First-principles data

VASP (PBEsol) predicts that 4H-SiC grown at T = 1800 °C with anion share 0.7 and doped with Al to 10^17 cm^-3 has a log10 of the free hole concentration p in cm⁻³ of 16.73, a log₁₀ of the charge carried by compensating defects in e per cm³ of 13.63 and a solute supersaturation Δμ of -1.81 eV.